Q: What does SevenNet-l3i5 (machine-learned potential) give for CaCdSe2 (R-3m)?
A: The compression modulus is 58 GPa.

Task: estimate the r2SCAN result for ScAgSn2 (P4/mmm).
Answer: V/N 22 Å³ per atom